r²SCAN+rVV10 run on trigonal LiHgPaCl6 (P-31c) finished: frequency of the uppermost Li NQR line = 0.0037 MHz, Hg-site Vzz = -2.04 ×10²¹ V/m², EFG asymmetry (Hg) = 0.00
r²SCAN+U run on cubic Sr2MnCrO6 (Fm-3m) finished: frequency of the uppermost O NQR line = 1.74 MHz
r2SCAN run on tetragonal La5InAl2 (I4/mcm) finished: frequency of the uppermost Al NQR line = 0.386 MHz
r²SCAN+rVV10 run on rhombohedral GaSnBiTe (R3m) finished: frequency of the uppermost Bi NQR line = 9.08 MHz, Te-site Vzz = -27.0 ×10²¹ V/m²
r2SCAN run on UOs4B4 (I41/acd) finished: frequency of the uppermost B NQR line = 0.249 MHz
r2SCAN run on hexagonal CrCoIr6 (P-6m2) finished: frequency of the uppermost Co NQR line = 0.385 MHz
r²SCAN+rVV10 run on tetragonal Ba4AuGa (P4/mmm) finished: frequency of the uppermost Ga NQR line = 5.52 MHz